Computed values

Within PBEsol, a Mo(W) center in TiWSiGe (Pmm2) (1-in-8 replacement) is found to have an energy of substitution of -0.45 eV.
AuRbBr3 (C2/m) was studied in PBE, where its shortest interatomic distance equals 2.460 Å.
Within PBEsol, a neutral v(O) center (next to 2 Al and 1 Sc) in Al3ScO6 (Cm) (30 atoms per supercell, pure elements as reference) (remark: doubtful: it includes the strain energy of another functional's geometry) is found to have a formation energy of 6.34 eV.
The (110) face of MgSrSe2 (P4/mmm) (5.9 Å thin film) was studied in r2SCAN, where its electron affinity equals 2.92 eV.
Within r2SCAN, SnGe2N4 (P21/m) is found to have a G_VRH of 60.86 GPa, a VRH Young's modulus of 163.2 GPa, a Γ-point frequency of the computational cell's topmost phonon branch of 905.4 cm-1 and a mixing enthalpy with respect to P63/m Sn3N4 and P63/m Ge3N4 of 38.39 meV atom⁻¹.
Within PET-MAD-S 1.6 (machine-learned potential), a Ga(Ge) center (site 1 of 2) in Pd2Ge (P31m) (1-in-9 replacement) is found to have an energy of substitution of -0.34 eV.
Within PBEsol+D3(BJ), Ga5P2As3 (Imm2) is found to have a hole eff. mass (directional harmonic avg.) of 0.144 m0.
Mg substituting for Co in InCoO3 (P63/mmc) (1 in 6) was studied in PBE, where its cell length a equals 3.340 Å, its c-axis lattice parameter equals 12.01 Å, its average of the 5 shortest interatomic distances from the doping site equals 2.057 Å and its relative change in volume per atom equals 1.417 %.